Simulation summary

bulk diffusion of Se in Rh by RPBE (remark: the same calculation in r2SCAN missed its lab check) => relative energy of substitutional Se, referenced to the most stable Se state there 0.00 eV, ΔE(Se_Rh–V_Rh) vs. the lowest-energy Se configuration there 1.15 eV